Q: What does r2SCAN+SOC give for TiMo2Nb3C3 [R3]?
A: The density of states within about 0.2 eV of the Fermi level is 0.443 states/eV per atom.

Task: estimate the vdW-DF-cx result for MgPtPd$_{2}$ [P4/mmm, No. 123] (+2% biaxial strain in the (001) plane).
Answer: density of states within about 0.2 eV of the Fermi level 0.912 states/eV per atom, mean Fermi velocity 3.747 10⁵ m/s, energy relative to the unstrained cell 3.060 meV/atom and mean in-plane stress, positive in tension 1.941 GPa

Task: estimate the r2SCAN+rVV10 result for TaNbCN [Imm2] (on the lattice of TaMoCN).
Answer: density of states within about 0.2 eV of the Fermi level 0.553 states/eV per atom and mean Fermi velocity 3.317 10⁵ m/s

Task: estimate the DFT-LDA result for Mg$_{2}$In [Immm, No. 71].
Answer: density of states within about 0.2 eV of the Fermi level 0.347 states/eV per atom and mean Fermi velocity 11.07 10⁵ m/s

Task: estimate the HISS result for PtAuZn [I4mm, No. 107].
Answer: density of states within about 0.2 eV of the Fermi level 0.207 states/eV per atom and mean Fermi velocity 12.82 10⁵ m/s

Task: estimate the vdW-DF3-opt2 result for RuPt [P4/mmm].
Answer: density of states within about 0.2 eV of the Fermi level 1.383 states/eV per atom and mean Fermi velocity 4.719 10⁵ m/s

Q: What does LDA (VWN) give for SnSeTe [P-3m1, No. 164]?
A: The density of states within about 0.2 eV of the Fermi level is 0.674 states/eV per atom.

Q: What does HSE give for Hf$_{6}$NiGe$_{2}$ [P-62m, No. 189] (+0.5% uniaxial strain along [0001])?
A: The density of states within about 0.2 eV of the Fermi level is 0.585 states/eV per atom.